First-principles data

Task: estimate the all-electron r2SCAN ΔSCF on r2SCAN+rVV10 geometries result for a Sn atom (bonded to 4 Br) of gaseous tin tetrabromide (SnBr4) (free gas-phase molecule).
Answer: core-level Sn 3d5/2 binding-energy shift (relative to Sn bonded to 4 C in gaseous SnMe4) 3.20 eV

Task: estimate the hybrid DFT (HSE06) result for an O vacancy near the interface of ZrO2/SiO2 on Si(001) (1.8 Å from the second SiO2/ZrO2 interface, numbered 3, into amorphous ZrO2, 3 Zr bonded) (remark: one site in one model; this method missed its lab check).
Answer: isotropic 91Zr hyperfine parameter at the most spin-polarized atom in charge state +1 -135.6 MHz

Task: estimate the harmonic transition-state theory on rev-vdW-DF2 result for the reaction AlI3* → AlI2* + I* on Al-terminated θ-CuAl2(001) precovered with 1.1 iPr-amd per nm² (1.83 nm² cell, iPr-amd: N,N'-diisopropylacetamidinate) (remark: this method missed its lab check on clean surfaces' barriers; the surface itself rearranges; the layer rearranges into a higher form than its reference, and a lower one may exist; may be too fast, as any rise to the separated fragments isn't counted).
Answer: log10 kf(200 °C) in s⁻¹ 10.2, log10 kf(300 °C) in s⁻¹ 10.6, log10 kf(400 °C) in s⁻¹ 10.9 and common logarithm of the reaction probability per surface collision from the gas phase at 300 °C, layer blocking not included 0.0

Q: What does harmonic transition-state theory on optB88-vdW//rev-vdW-DF2 give for the step from cyclo[C(CHO)CHCHCHCH]* and O* (initial state) to cyclo[C(CO)CHCHCHCH]* and OH* (final state) on the Pt(111) facet (remark: the same calculation in rev-vdW-DF2 missed its lab check on barriers)?
A: The log10 of the forward reaction rate per site in s⁻¹ at unit coverages and 200 °C is 0.3, the log10 of the forward reaction rate per site in s⁻¹ at unit coverages and 300 °C is 2.5, the log10 of the forward reaction rate per site in s⁻¹ at unit coverages and 400 °C is 4.1 and the lg(k_rev/s⁻¹) at 300 °C, site-normalised, unit coverages is -2.3.

Task: estimate the DFT (r2SCAN) result for an O atom (bonded to 1 In and 2 Ga; 2.73 Å from the defect) (the higher in coupling of 2 such) at an O vacancy holding two H (charge +2; as one H on metal and a hydroxyl; the missing O was bonded to 1 In, 2 Ga and 1 Zn; nearest metals Ga at 1.8 Å, Ga at 2.3 Å, In at 2.4 Å, Zn at 2.8 Å and Ga at 3.4 Å) in amorphous In-Ga-Zn oxide (In:Ga:Zn = 2:3:1) (remark: such values missed their lab check; a learned potential made the glass).
Answer: nuclear quadrupole coupling constant C_Q of ¹⁷O 4.21 MHz and EFG tensor asymmetry 0.50

Q: What does PW6B95-D3(BJ)//ωB97X-D3(BJ) give for the post-reaction complex of the ligand exchange SnCl2 + In(CH3)3 → Sn(CH3)Cl + In(CH3)2Cl in the gas phase (S = 0) (remark: not checked against measurements)?
A: The relative enthalpy at 298 K (vs. separated reactants) is -127.0 kJ/mol.

Task: estimate the hybrid DFT (HSE06) result for O-site vacancy in 5:1 In:Ta amorphous oxide (cation atomic ratio) (mean across sites, EF at CBM, reservoir ½O2) (remark: a learned potential made the glass; not checked against measurements; single trapped electrons weren't searched, and may be lower in hybrids).
Answer: ΔEf (charge +2) 2.57 eV

Q: What does r2SCAN on HSE06 geometries give for Li_i–Ti_Hf in monoclinic hafnia (space group P2_1/c, no. 14) (charge 0, spin 1/2, about C1 symmetry, nucleus: O with 1 Ti at 2.12 Å and 3 Hf at 2.13 to 2.22 Å, 2.12 Å from the atom with the most spin)?
A: The ¹⁷O quadrupolar coupling constant CQ is 0.87 MHz and the site spin magnetisation (Voronoi-cell integration) is 0.014 electrons.

Task: estimate the HSE06 (partly with r2SCAN force constants) + T-matrix result for W on Ge's site in zinc-blende GeSi (space group F-43m) (ordered model, neutral, 2 unpaired electrons) (remark: not checked against measurements; leaves out scattering by the defect's spin or reorientation; from a small supercell, whose images affect the defect strongly; the real, disordered material conducts heat much less well).
Answer: first (lowest) phonon-scattering resonance frequency, from phase shifts, whether sharp or broad 2.2 THz

Q: What does r2SCAN+rVV10 give for the band of the C-H stretch of CH bonded to two C and Ru (the higher in wavenumber of 2 such; 2 modes per cell) at the reacting site after the step Ru(chd)(CO)3 → Ru(chd)(CO)2* + CO (chd = 1,3-cyclohexadiene) on β-Si3N4(0001) functionalized with NH2 at 6.0/nm² and NH at 6.0/nm² (cell covering 1.5 square nanometres) (remark: such values missed their lab check in r2SCAN+rVV10; the product may have lower forms)?
A: The harmonic wavenumber of the lowest mode in the band is 3155 cm^-1 and the maximum harmonic wavenumber among the band's modes is 3170 cm^-1.

Task: estimate the DFT-PBEsol result for W on the Si site at the Σ11 (113)[1-10] symmetric tilt grain boundary in fluorite NiSi2 (one impurity atom per 0.72 nm²) (remark: not checked against measurements).
Answer: segregation energy from its most stable form, off the lattice sites beside an empty Si site, in bulk NiSi2 (negative if bound) (most stable site) -0.83 eV

Task: estimate the hybrid DFT (HSE06) result for the Rh_Hf defect in HZO (space group Pc, no. 7) (spin magnetic moments of 1 and 0 μB in charge states -2 and -3, respectively, metastable in charge state -3) (remark: a lower electronic state was found; such values missed their lab check).
Answer: structural relaxation energy of the q = -2 state from the atomic positions of the q = -3 state 1.32 eV and structural relaxation energy of the q = -3 state from the atomic positions of the q = -2 state 1.34 eV

Q: What does rev-vdW-DF2 give for the sublimation Cu4(C6H14PSe2)4(s) → Cu4(C6H14PSe2)4(g) (C6H14PSe2 has SMILES CC(C)P(=[Se])([Se-])C(C)C) (molecular crystal, space group P21/c, 4 formula units per primitive cell) (remark: this method missed its lab check on differences between like compounds; this functional's sublimation energies depend on the pseudopotentials)?
A: The E_sub (no ZPE or thermal corrections) is 234.6 kJ/mol, the enthalpy of sublimation at 298 K, estimated as the static sublimation energy minus 2RT is 229.7 kJ/mol, the negative of the intermolecular lattice energy is 250.9 kJ/mol and the energy of the gas-phase optimised molecule relative to the isolated molecule in its crystal conformation is -16.3 kJ/mol.

Task: estimate the DFT (r2SCAN) result for an O atom (bonded to 1 Ga and 2 Zn; 3.21 Å from the defect) at an O vacancy holding one H (charge +1; as H on metal; the missing O was bonded to 2 Ga and 1 Zn; nearest metals Ga at 1.8 Å, Zn at 2.2 Å, Ga at 2.9 Å, Zn at 3.1 Å and Zn at 3.2 Å) in amorphous oxide with a metal composition of In:Ga:Zn = 1:1:2 (remark: not checked against measurements; a learned potential made the glass; includes a lasting rearrangement of the glass; without the cell's charged background, about 0.2 eV higher per unit of positive charge; with the core hole its sign may differ).
Answer: initial-state O 1s core-level shift (CLS) from the mean O binding energy in the defect-free film -0.16 eV and initial-state oxygen 1s core-electron binding energy minus that of the same atom without the defect 0.12 eV

Q: What does rev-vdW-DF2//r2SCAN+rVV10 give for the reaction Ga(acac)* + Cl* + Hacac(g) → Ga(acac)2* + HCl(g) at a top Ga atom (originally bonded to 3 N and 2 Cl) on GaN (0001) slab carrying 0.75 Cl per top Ga (simulation cell with a 1.05 nm² cross-section parallel to the surface) (remark: not checked against measurements; a state may be metastable; the polar slab has an unscreened field)?
A: The ligand-uptake reaction energy is 2.56 eV.

Task: estimate the DD-r2SCAN result for N on O's site next to a vacancy of O in beta-Ga2O3 (space group C2/m) (on the O site with 4 Ga neighbours at a mean 2.01 Å and the O site with 3 Ga neighbours at a mean 1.87 Å, net spin 1 μB at charge +2 and 0 μB at charge +1, in a metastable form at charge +1) (remark: such barriers missed their lab check, and real ones can be far lower).
Answer: classical electron trapping barrier from configuration-coordinate potential energy curves, defect charge +2 before capture 0.34 eV and Marcus barrier for conduction-band electron capture by the +2 charge state 0.34 eV